DFT results

one indium atom on free-standing graphene with a six-atom hole (one ring) whose 6 rim atoms are replaced by oxygen
functional: RPBE on r2SCAN+rVV10 geometries
remark: not checked against measurements; leaving the opening costs more
penetration barrier through the sheet from the landing site: 0.04 eV

one antimony atom on an unsupported GaSe monolayer with one selenium vacancy on the upper side
functional: r2SCAN+rVV10
remark: not checked against measurements; may not be converged
penetration barrier from above, relative to the landing site: 3.95 eV
E_b(bottom→top) through the sheet, referenced to the landing site: 0.71 eV

one Fe atom on free-standing pristine monolayer 1T-PtS2
functional: RPBE on r2SCAN+rVV10 geometries
remark: not checked against measurements; a trap on the path costs more to leave; assumes that the spin changes freely
penetration barrier through the sheet from the landing site: 0.93 eV

lone sodium adatom on suspended monolayer 1H-WSe2 with a tungsten monovacancy
functional: r2SCAN+rVV10
remark: not checked against measurements; a trap on the path costs more to leave; from below, a trap on the path costs more to leave; leaving the opening costs more
penetration barrier from above, relative to the landing site: 1.04 eV
E_b(bottom→top) through the sheet, referenced to the landing site: 1.04 eV